DFT results

When Sc4CoPd in #15 is calculated with r²SCAN, the mean atoms-in-molecules (AIM) basin volume for Sc is 14.3 Å³, the mean atoms-in-molecules (AIM) basin volume for Co is 25.9 Å³ and the mean atoms-in-molecules (AIM) basin volume for Pd is 36.9 Å³.
We ran r2SCAN+rVV10 on ZrBr3 in #193 and found that its mean atoms-in-molecules (AIM) basin volume for Zr is 13.9 Å³ and its mean atoms-in-molecules (AIM) basin volume for Br is 36.0 Å³.
We ran r²SCAN on Y3RuGa3 in #12 and found that its mean atoms-in-molecules (AIM) basin volume for Y is 17.2 Å³, its mean atoms-in-molecules (AIM) basin volume for Ru is 24.9 Å³ and its mean atoms-in-molecules (AIM) basin volume for Ga is 25.6 Å³.
When Sr2LaMn2O7 in I4mm is calculated with r2SCAN+U, the mean atoms-in-molecules (AIM) basin volume for Sr is 15.5 Å³, the mean atoms-in-molecules (AIM) basin volume for La is 18.2 Å³, the mean atoms-in-molecules (AIM) basin volume for Mn is 6.9 Å³ and the mean atoms-in-molecules (AIM) basin volume for O is 12.5 Å³.
When Sc2SiAs in #63 is calculated with r²SCAN, the mean atoms-in-molecules (AIM) basin volume for Sc is 11.4 Å³, the mean atoms-in-molecules (AIM) basin volume for Si is 25.0 Å³ and the mean atoms-in-molecules (AIM) basin volume for As is 29.9 Å³.
When LiEu3SiO4Cl3 in Pmna is calculated with r²SCAN, the mean atoms-in-molecules (AIM) basin volume for Li is 3.7 Å³, the mean atoms-in-molecules (AIM) basin volume for Eu is 19.2 Å³, the mean atoms-in-molecules (AIM) basin volume for Si is 2.8 Å³, the mean atoms-in-molecules (AIM) basin volume for O is 16.2 Å³ and the mean atoms-in-molecules (AIM) basin volume for Cl is 30.9 Å³.
When Ba2Pt2Cu in #71 is calculated with r²SCAN, the mean atoms-in-molecules (AIM) basin volume for Ba is 26.1 Å³, the mean atoms-in-molecules (AIM) basin volume for Pt is 27.1 Å³ and the mean atoms-in-molecules (AIM) basin volume for Cu is 19.2 Å³.
We ran r2SCAN+rVV10 on Pb2In3SbS8 in R3m and found that its mean atoms-in-molecules (AIM) basin volume for Pb is 30.1 Å³, its mean atoms-in-molecules (AIM) basin volume for In is 15.2 Å³, its mean atoms-in-molecules (AIM) basin volume for Sb is 31.3 Å³ and its mean atoms-in-molecules (AIM) basin volume for S is 29.9 Å³.
When MoFe3 in #123 is calculated with r²SCAN, the mean atoms-in-molecules (AIM) basin volume for Mo is 14.9 Å³ and the mean atoms-in-molecules (AIM) basin volume for Fe is 11.8 Å³.
When Cr(SeO3)F in #2 is calculated with r2SCAN+U, the mean atoms-in-molecules (AIM) basin volume for Cr is 7.7 Å³, the mean atoms-in-molecules (AIM) basin volume for Se is 13.4 Å³, the mean atoms-in-molecules (AIM) basin volume for O is 13.3 Å³ and the mean atoms-in-molecules (AIM) basin volume for F is 12.6 Å³.
We ran r²SCAN on Hf2ZrPd4Sb4 in Pm and found that its mean atoms-in-molecules (AIM) basin volume for Hf is 15.3 Å³, its mean atoms-in-molecules (AIM) basin volume for Zr is 15.2 Å³, its mean atoms-in-molecules (AIM) basin volume for Pd is 19.7 Å³ and its mean atoms-in-molecules (AIM) basin volume for Sb is 26.1 Å³.
When Zr15VO32 in #1 is calculated with r2SCAN+U, the mean atoms-in-molecules (AIM) basin volume for Zr is 10.0 Å³, the mean atoms-in-molecules (AIM) basin volume for V is 7.4 Å³ and the mean atoms-in-molecules (AIM) basin volume for O is 12.7 Å³.
We ran r²SCAN on Ti3Zn2Ga4 in #12 and found that its mean atoms-in-molecules (AIM) basin volume for Ti is 11.6 Å³, its mean atoms-in-molecules (AIM) basin volume for Zn is 15.4 Å³ and its mean atoms-in-molecules (AIM) basin volume for Ga is 17.7 Å³.
We ran r²SCAN on LuPaO4 in #123 and found that its mean atoms-in-molecules (AIM) basin volume for Lu is 11.4 Å³, its mean atoms-in-molecules (AIM) basin volume for Pa is 14.8 Å³ and its mean atoms-in-molecules (AIM) basin volume for O is 12.3 Å³.
We ran r2SCAN+U on weberite Na2CuGaF7 and found that its mean atoms-in-molecules (AIM) basin volume for Na is 8.9 Å³, its mean atoms-in-molecules (AIM) basin volume for Cu is 8.7 Å³, its mean atoms-in-molecules (AIM) basin volume for Ga is 6.5 Å³ and its mean atoms-in-molecules (AIM) basin volume for F is 14.5 Å³.
When Mg4BiSbN in #63 is calculated with r²SCAN, the mean atoms-in-molecules (AIM) basin volume for Mg is 6.2 Å³, the mean atoms-in-molecules (AIM) basin volume for Bi is 46.9 Å³, the mean atoms-in-molecules (AIM) basin volume for Sb is 46.6 Å³ and the mean atoms-in-molecules (AIM) basin volume for N is 20.5 Å³.
We ran r²SCAN on Ti5NbRh6 in #71 and found that its mean atoms-in-molecules (AIM) basin volume for Ti is 9.5 Å³, its mean atoms-in-molecules (AIM) basin volume for Nb is 14.9 Å³ and its mean atoms-in-molecules (AIM) basin volume for Rh is 19.3 Å³.
We ran r²SCAN on TmIrGe in #62 and found that its mean atoms-in-molecules (AIM) basin volume for Tm is 14.4 Å³, its mean atoms-in-molecules (AIM) basin volume for Ir is 23.2 Å³ and its mean atoms-in-molecules (AIM) basin volume for Ge is 16.4 Å³.
When BaPdF4 in #70 is calculated with r²SCAN, the mean atoms-in-molecules (AIM) basin volume for Ba is 24.4 Å³, the mean atoms-in-molecules (AIM) basin volume for Pd is 17.4 Å³ and the mean atoms-in-molecules (AIM) basin volume for F is 14.9 Å³.
When GaSnTaO6 in #163 is calculated with r²SCAN, the mean atoms-in-molecules (AIM) basin volume for Ga is 6.8 Å³, the mean atoms-in-molecules (AIM) basin volume for Sn is 10.0 Å³, the mean atoms-in-molecules (AIM) basin volume for Ta is 8.8 Å³ and the mean atoms-in-molecules (AIM) basin volume for O is 12.3 Å³.
When Hf2ON2 in #11 is calculated with r²SCAN, the mean atoms-in-molecules (AIM) basin volume for Hf is 10.5 Å³, the mean atoms-in-molecules (AIM) basin volume for O is 13.1 Å³ and the mean atoms-in-molecules (AIM) basin volume for N is 14.0 Å³.
We ran r²SCAN on Sc3TaFe8 in #160 and found that its mean atoms-in-molecules (AIM) basin volume for Sc is 10.8 Å³, its mean atoms-in-molecules (AIM) basin volume for Ta is 17.5 Å³ and its mean atoms-in-molecules (AIM) basin volume for Fe is 15.1 Å³.
We ran r²SCAN on Al2SiO5 in #58 and found that its mean atoms-in-molecules (AIM) basin volume for Al is 3.3 Å³, its mean atoms-in-molecules (AIM) basin volume for Si is 2.7 Å³ and its mean atoms-in-molecules (AIM) basin volume for O is 14.7 Å³.
When CaCdSnO4 in #74 is calculated with r²SCAN, the mean atoms-in-molecules (AIM) basin volume for Ca is 14.1 Å³, the mean atoms-in-molecules (AIM) basin volume for Cd is 14.9 Å³, the mean atoms-in-molecules (AIM) basin volume for Sn is 10.3 Å³ and the mean atoms-in-molecules (AIM) basin volume for O is 15.4 Å³.
When Zr2Ga3Al3 in Pmmm is calculated with r²SCAN, the mean atoms-in-molecules (AIM) basin volume for Zr is 15.6 Å³, the mean atoms-in-molecules (AIM) basin volume for Ga is 19.6 Å³ and the mean atoms-in-molecules (AIM) basin volume for Al is 15.3 Å³.
When USc2NbC4 in #10 is calculated with r²SCAN, the mean atoms-in-molecules (AIM) basin volume for U is 15.7 Å³, the mean atoms-in-molecules (AIM) basin volume for Sc is 9.5 Å³, the mean atoms-in-molecules (AIM) basin volume for Nb is 11.6 Å³ and the mean atoms-in-molecules (AIM) basin volume for C is 14.3 Å³.
When K2OsCOBr5 in #62 is calculated with r2SCAN+rVV10, the mean atoms-in-molecules (AIM) basin volume for K is 22.8 Å³, the mean atoms-in-molecules (AIM) basin volume for Os is 15.3 Å³, the mean atoms-in-molecules (AIM) basin volume for C is 9.7 Å³, the mean atoms-in-molecules (AIM) basin volume for O is 17.8 Å³ and the mean atoms-in-molecules (AIM) basin volume for Br is 36.0 Å³.
When Cr4Al3 in #139 is calculated with r²SCAN, the mean atoms-in-molecules (AIM) basin volume for Cr is 14.2 Å³ and the mean atoms-in-molecules (AIM) basin volume for Al is 12.6 Å³.
We ran r²SCAN on SrMg2In in #63 and found that its mean atoms-in-molecules (AIM) basin volume for Sr is 23.1 Å³, its mean atoms-in-molecules (AIM) basin volume for Mg is 19.4 Å³ and its mean atoms-in-molecules (AIM) basin volume for In is 57.0 Å³.
When CsAgTcF6 in #163 is calculated with r²SCAN, the mean atoms-in-molecules (AIM) basin volume for Cs is 38.0 Å³, the mean atoms-in-molecules (AIM) basin volume for Ag is 22.0 Å³, the mean atoms-in-molecules (AIM) basin volume for Tc is 10.5 Å³ and the mean atoms-in-molecules (AIM) basin volume for F is 16.5 Å³.
We ran r²SCAN on CaMnFeGe2 in I-4m2 and found that its mean atoms-in-molecules (AIM) basin volume for Ca is 13.6 Å³, its mean atoms-in-molecules (AIM) basin volume for Mn is 14.1 Å³, its mean atoms-in-molecules (AIM) basin volume for Fe is 15.0 Å³ and its mean atoms-in-molecules (AIM) basin volume for Ge is 23.6 Å³.
When Zr5Co4Pt in #123 is calculated with r²SCAN, the mean atoms-in-molecules (AIM) basin volume for Zr is 14.3 Å³, the mean atoms-in-molecules (AIM) basin volume for Co is 18.7 Å³ and the mean atoms-in-molecules (AIM) basin volume for Pt is 23.7 Å³.